DFT results

Task: estimate the r2SCAN+rVV10 result for the (010) surface of PtCu3 in C2/m (8.1 Å film).
Answer: work function 4.66 eV

Task: estimate the DFT (PBE) result for the (110) surface of TaOs2Al in Fm-3m (6.5 Å film).
Answer: work function 4.75 eV

Task: estimate the hybrid DFT (HSE06) result for the (100) surface of TaNbP2 in Imm2 (10.0 Å film).
Answer: work function 4.86 eV

Q: What does DFT (PBE) give for the (100) WMo2 surface in Fmmm, orthorhombic (4.7 Å thick)?
A: The work function is 4.03 eV.

In experiments on ZrN (Fm-3m), the work function is 3.9 eV.
Task: estimate the DFT (PBE) result for a (10-10)-oriented surface of ZrN (zirconium nitride) in P63/mmc, hexagonal (8.2 Å thick).
Answer: work function 4.06 eV

Q: What does DFT (PBE) give for the (100) α-ThSi2-type lanthanum disilicide surface in I41/amd, tetragonal (4.3 Å thick)?
A: The work function is 2.92 eV.

Task: estimate the DFT (PBEsol) result for the (110) HfZr2N3 surface in I4/mmm, tetragonal (9.1 Å thick).
Answer: work function 2.20 eV

Task: estimate the DFT (PBE) result for the (100) CuZnAl4 surface in I422, tetragonal (12.4 Å thick).
Answer: work function 4.32 eV

Q: What does PW91 give for a (0001) film of Pb (lead) (about 15 Å thick, with tin in place of the outermost lead)?
A: The work function is 4.05 eV.

Q: What does rev-vdW-DF2 give for the (001) TaW2 surface in Fmmm, orthorhombic (13.5 Å thick)?
A: The work function is 5.01 eV.

Q: What does DFT (PBEsol) give for Sn replacing Sb (site 1 of 3) in a sheet of BiSb3Se2Te4 (1 of 6 replaced)?
A: The work function is 4.87 eV.

Q: What does rev-vdW-DF2 give for the (10-10) surface of ZrTi2N3 in P-3m1 (5.4 Å film)?
A: The work function is 4.24 eV.

Task: estimate the DFT (LDA) result for a (110) film of CuZn (about 8 Å thick, with silver in place of the outermost copper).
Answer: work function 4.78 eV

Q: What does DFT (PBEsol) give for the (010) surface of Fe3Co2 in Fmmm (3.9 Å film)?
A: The work function is 4.91 eV.

Q: What does DFT (PBE) give for the (11-20) Ca2P surface in R-3m, rhombohedral (6.2 Å thick)?
A: The work function is 2.81 eV.

Q: What does DFT (PBEsol) give for the (11-20) surface of Nb4C3 in R-3m (4.7 Å film)?
A: The work function is 3.75 eV.

Task: estimate the DFT (PBEsol) result for the (10-10) CoNi surface in R-3m, rhombohedral (3.5 Å thick).
Answer: work function 4.78 eV

Q: What does DFT (PBE) give for the (010) WNbO4 surface in Cmmm, orthorhombic (3.5 Å thick)?
A: The work function is 5.21 eV.

Task: estimate the DFT (PBEsol) result for the (100) TiNbO4 surface in I-4m2, tetragonal (7.8 Å thick).
Answer: work function 3.86 eV

Task: estimate the revPBE result for the (001) B33 ZrNi surface in Cmcm, orthorhombic (10.2 Å thick).
Answer: work function 3.12 eV

Q: What does DFT (PBEsol) give for a sheet of Pt2SSeTe2 in P3m1, trigonal (2 ML) (remark: doubtful)?
A: The work function is 5.00 eV.

Q: What does DFT (PBE) give for the (11-20) ordered Cd0.5Zn0.5 surface in P-6m2, hexagonal (10.2 Å thick)?
A: The work function is 3.98 eV.

Q: What does DFT (PBE) give for the (001) surface of ZrGe in Pnma (10.8 Å film)?
A: The work function is 3.81 eV.

Q: What does DFT (PBE) give for the (10-10) ZrTi2 surface in P6/mmm, hexagonal (12.1 Å thick)?
A: The work function is 3.54 eV.

Task: estimate the DFT (PBEsol) result for the (110) Hf3C2N surface in I4/mmm, tetragonal (4.6 Å thick) (remark: doubtful).
Answer: work function 2.79 eV

In the lab, Tl (P63/mmc) shows a work function of 3.68 eV (photoelectric).
Task: estimate the WC result for the (11-20) surface of Tl in P63/mmc (10.3 Å film).
Answer: work function 3.71 eV

Measurements on NbC (Fm-3m) find a work function of 3.8 eV.
Q: What does DFT (PBEsol) give for the (001) surface of rock-salt NbC in Fm-3m (4.4 Å film) (remark: doubtful)?
A: The work function is 3.43 eV.

In the lab, TaN (phase not stated) shows a work function of 4.3 eV (film, approximate, gate metal).
Task: estimate the DFT (PBE) result for the (10-10) ε-tantalum nitride surface in P-62m, hexagonal (16.5 Å thick).
Answer: work function 4.38 eV

Task: estimate the DFT (PBE) result for a (001)-oriented surface of eta carbide (Fe2C) (4.2 Å thick).
Answer: work function 4.24 eV

Task: estimate the DFT (r2SCAN) result for the (010) TaIrSi surface in Pnma, orthorhombic (3.8 Å thick).
Answer: work function 4.78 eV

Q: What does DFT (PBE) give for a (010) film of CrAs (chromium arsenide) (about 7 Å thick, with antimony in place of the outermost arsenic)?
A: The work function is 4.78 eV.

Q: What does DFT (PBE) give for a (010)-oriented surface of Co2Si (dicobalt silicide) in Pnma, orthorhombic (7.4 Å thick)?
A: The work function is 4.84 eV.